formula; system; functional; remark; result
gas-phase reaction SiCl3(OiPr) → SiCl2(OiPr) + Cl; -; r2SCAN-D4//PBE0-D3(BJ); -; bond dissociation enthalpy at 298 K 456.4 kJ/mol
the gas-phase reaction Mo(CO)5(thf) → Mo(CO)4(thf) + CO; thf: tetrahydrofuran; ωB97M-V//PBE0-D3(BJ); this method missed its lab check; "bond dissociation enthalpy at 298 K 133.0 kJ/mol; Gibbs energy of reaction at 298 K and 1 bar 87 kJ/mol; Gibbs energy of reaction at 500 K and 1 bar 54 kJ/mol; Gibbs energy of reaction at 700 K and 1 bar 21 kJ/mol"